First-principles data

| compound | space group | system | method | remark | result |
|---|---|---|---|---|---|
| non-crystalline Si₃N₄ with 4.3 surface NH₂ and 4.3 surface NH per square nanometer | - | reaction [C2H3O2]* + Ru(chd)(CO)3 → [C2H3O2]Ru(chd)(CO)2* + CO (Ru(chd)(CO)3 = tricarbonyl(1,3-cyclohexadiene)ruthenium) at a full inhibitor layer of acetic acid (bound by AcOH + NH2* → C2H3O2* + NH3; 4.3 per nm²), less one molecule per cell,, 1.16 nm² surface unit cell | rev-vdW-DF2//r²SCAN+rVV10 | not checked against measurements; from a constrained structure, not a true saddle; its edge-sharing tetrahedra may be unusually reactive; one patch of a glass that a learned potential made; the slab has a lower form | apparent activation energy relative to the separated reactants 1.21 eV; E_a from the adsorbed state 1.85 eV |
| amorphous HfO2 with 6.7 F per nm² | - | reaction Hf* + TMEDA(g) → Hf(TMEDA)* (TMEDA = tetramethylethylenediamine) at a top Hf atom (originally bonded to 5 F and 1 O), 1.19 nm² cell | rev-vdW-DF2//r²SCAN+rVV10 | not checked against measurements; a state may be metastable; one patch of a glass that a learned potential made; the surface is metastable, as it has a lower form | ligand-uptake reaction energy -1.78 eV |
| CuAu-I ordered InGaAs2 | P-4m2 | Ti on Ga's site, an ordered alloy, in its lowest form at each charge | hybrid DFT (HSE06) | not checked against measurements | (+1/0) charge transition level above the VBM at -1.5% hydrostatic volume change 0.204 eV; (+1/0) charge transition level above the VBM at +1.5% hydrostatic volume change 0.195 eV; defect level E(+1/0) − E_v, (001) biaxial strain of -2% 0.169 eV; defect level E(+1/0) − E_v, (001) biaxial strain of +2% 0.192 eV; charge-state transition level (+1/0) referenced to the VBM under uniaxial stress along [100] of the tetragonal cell giving -1% strain 0.154 eV; charge-state transition level (+1/0) referenced to the VBM under uniaxial stress along [100] of the tetragonal cell giving +1% strain 0.171 eV |
| [Ni(HPO₄)(H₂O)₅](aq) | - | octahedral, triplet, ligand bound by 1 phosphoryl O, protonated at phosphoryl O; ligand, in any protonation state: phosphate | B3LYP-D4/C-PCM with no outer waters | - | bond length from Ni to the ligand's phosphoryl O 2.031 Å; shortest Ni–O(aqua) bond length 2.100 Å; longest Ni–OH2 bond length 2.116 Å |
| Si2 W1 | I4/mmm | free-standing [001] nanowire (d = 0.77 nm), W₉Si₁₈ per period, 27 atoms in total | RPBE on rescaled r²SCAN geometries | this method missed its lab check on elements' work functions; run without spin, though it may be magnetic | workfunction ϕ 4.48 eV |
| a-SiO₂ with 4.1 OH/nm² | - | reaction O-H* + O-AlMe(OiPr)* → (O)2Al(OiPr)* + CH4 (later ligand exchange; following O-H* + AlMe2(OiPr) → O-AlMe(OiPr)* + CH4; the grafted Al is bonded to one O and one OH of the surface), surface cell area 1.45 nm² | HSE06-D3(BJ)//r²SCAN+rVV10 | r2SCAN+rVV10 missed its lab check on barriers; a higher saddle may lie on the way; one patch of a glass that a learned potential made | E_act 0.97 eV |
| Ti(NMe2)4 adsorbed on Mo(110), with half a layer of O in threefold hollows (2×1) | - | coverage 0.89 per nm², intact | r²SCAN+rVV10 | not checked against measurements; at best metastable, as a reacted form is lower in r2SCAN+rVV10 | adsorbate binding energy E_b (more negative = stronger binding) -2.24 eV |
| Si₂H₆(ads) → SiH₃SiH₂(ads) + H(ads) on Si-terminated RhSi(011) (MnP type, axes b < a < c) | - | - | optB88-vdW//rev-vdW-DF2 | not checked against measurements; an adsorbate has partly split | reaction energy relative to isolated adsorbed species, without coadsorbate interactions -1.08 eV |
| one Mn atom on free-standing monolayer 1H-TaS2 with one Ta vacancy | - | where it lands | rev-vdW-DF2 | the same calculation in r2SCAN+rVV10 missed its lab check | atom-to-midplane distance of the sheet 0.00 Å |
| Cu(111) (clean surface) | - | (cyclopentadienyl)tris(dimethylamido)hafnium adsorbed on a full inhibitor layer of trichloro(propyl)silane (bound by Si(nPr)Cl3 → SiC3H7Cl2* + Cl*; 2.0 per nm²), less one molecule per cell,, 1.48 nm² surface unit cell | transition-state theory on r²SCAN+rVV10 | not checked against measurements; the inhibitors move aside, over an unknown barrier; with estimated vibrations | Arrhenius activation energy for molecular desorption (250 °C) 1.41 eV; base-10 logarithm of the Arrhenius A factor for non-dissociative desorption in s⁻¹ at 250 °C 19.1; log10 of the first-order rate constant for molecular desorption in s⁻¹ at 150 °C 2.3; log10 of the first-order rate constant for molecular desorption in s⁻¹ at 250 °C 5.5; log10 of the first-order rate constant for molecular desorption in s⁻¹ at 350 °C 7.7 |
| bare Ru(0001) | - | reaction C2H3O2* → CH3* + CO2 at a full inhibitor layer of acetic acid (bound by AcOH → C2H3O2* + ½ H2; 7.6 per nm²), 1.57 nm² cell | transition-state theory on optB88-vdW//r²SCAN+rVV10 | r2SCAN+rVV10 missed its lab check on layers' densities and losses; faster ways of decomposing weren't searched; other bonds change too; with estimated vibrations | log10 of the net turnover frequency in s⁻¹ at 150 °C, neglecting competing reactions -24.9; log10 of the net turnover frequency in s⁻¹ at 250 °C, neglecting competing reactions -17.6; log10 of the net turnover frequency in s⁻¹ at 350 °C, neglecting competing reactions -12.7; log10 of the net turnover frequency in s⁻¹ at 450 °C, neglecting competing reactions -9.1 |
| electron-induced cleavage of a free Ga(GeH₃)Cl₂ molecule into neutral GaCl₂, the GeH₃⁺ fragment ion and 2 outgoing electrons | - | - | PBE0-D3(BJ)//ωB97X-D3(BJ) | not checked against measurements | reaction threshold energy from thermochemistry at 0 K 10.79 eV |